transition-state theory on r²SCAN+rVV10 gives the reaction MoO2Cl2 → MoO2Cl* + Cl* at a full inhibitor layer of ethanol (bound by EtOH → C2H5O* + ½ H2; 5.7 per nm²), less one molecule per cell, on bare Ru(0001) surface (surface cell area 1.57 nm², p = 10 Pa) (remark: not checked against measurements; from a constrained structure, not a true saddle; the adsorbed precursor is ionized, so this holds only at about one per cell; the inhibitors move aside, over an unknown barrier; the top may be a constrained point on the way into the layer; with estimated vibrations) a log₁₀ of the Arrhenius prefactor for the surface reaction starting from the adsorbed state, in s⁻¹, at 400 °C of 12.2 and a log10 of the rate constant from the adsorbed state in s⁻¹ at 400 °C of 10.2.
r²SCAN+rVV10 gives the etch step *MoO + *O → MoO2(g) (the Mo is an adatom, and takes O from the terrace) on Mo(110) with 8.0 O per nm² on its terrace (1.12 nm² cell) (remark: not checked against measurements) an Ea from the initial state of the path of 0.55 eV and a reverse barrier from the adsorbed products of 0.23 eV.
ωB97M-V/SMD//B3LYP-D4 predicts that the first intermediate in the aqueous cleavage of the Si-N bond of Si(OH)2-NH in the ring Si(OH)2NH(SiH2NH)3 (a cluster model of silicon nitride) by HF (3 further explicit waters, etchant at 1 mol/L, associative path; at this point: adduct) has a Si-N Wiberg bond order (bond to the leaving group) of 0.70, an IAO-derived charge of the silicon center of 1.84 e, an IAO-derived partial atomic charge on the N being displaced of -1.17 e and a Wiberg bond index (WBI) for the new Si-F bond of 0.50.
r²SCAN+rVV10 gives a surface Al atom (bonded to 6 Ni and 4 Al, and to Cl of the adsorbate; 0.1 Å above the adsorbate-free surface's top heavy atom; one of 3 alike) beside reacted GeCl4 (split into Cl3Ge (on Al and Ni) and Cl (on Al and Ni)) on clean (110) surface of NiAl (at a coverage of 1.08/nm²) (remark: other products may be lower) a minimum bond distance r_min(Al–Ni) of 2.45 angstrom, a largest bonded Al–Ni distance of 2.57 angstrom, a smallest bond length d(Al–Al) of 2.81 angstrom, a largest bond length d(Al–Al) of 2.99 angstrom and an aluminum–chlorine bond distance to the adsorbate of 2.58 angstrom.